Simulation summary

orthorhombic SnGe4Si (Imm2, no. 44) by DFT (LDA) (remark: without LO-TO splitting) => top optical phonon 380 cm⁻¹
orthorhombic Bi2GeO5 (Cmc21, no. 36), +2% biaxial strain in the (001) plane by r2SCAN+rVV10 => theoretical band gap 3.07 eV [experimental value: Bi2GeO5 (orthorhombic, Cmc21): optical gap = 3.35 eV (powder, nanostructure, from absorption edge near 370 nm, nanosheet microflowers, UV-vis diffuse reflectance)]